DFT results

beta-Ga2O3 (C2/m), P on O's site, charge +2, spin 1/2, on the O site with 3 Ga at a mean 1.91 Å, about C1 symmetry, nucleus: O with 3 Ga at 1.85 to 1.95 Å, 2.76 Å from the atom with the most spin
functional: DD-PBE0 on HSE06 geometries
remark: this charge is never the stable one
isotropic part of the ¹⁷O hyperfine tensor: -18.7 MHz
anisotropic ¹⁷O hyperfine coupling constant b (A∥ = a + 2b): -6.59 MHz
nuclear quadrupole coupling constant of ¹⁷O: 4.81 MHz
atomic spin population (Voronoi partitioning): 0.043 electrons